First-principles data

C in Fd-3m, no. 227, B_C at the 60° perfect dislocation, Burgers vector 1/2⟨110⟩, line along ⟨110⟩, glide plane (111), core structure: glide set, with a 5/7 ring and its core atoms paired along the line, one defect per 10.1 Å of line
functional: r2SCAN
distance from B to its nearest atom (in the bulk, charge -1): 1.58 Å
Löwdin charge of B (in the bulk, charge -1): -0.03 e

SiC in F-43m, B on C's site at the Si core of the 90° Shockley partial, Burgers vector 1/6⟨112⟩, line along ⟨110⟩, glide plane (111), core structure: glide set, with the double-period reconstruction, one defect per 12.3 Å of line
functional: r2SCAN
distance from B to its nearest atom (in the bulk, charge -1): 1.91 Å
Löwdin charge of B (in the bulk, charge -1): -1.14 e